{"formula": "FeCoPd6", "sg": "P4/mmm", "xc": "HSE06", "magnetic moment [μB/atom]": 0.98}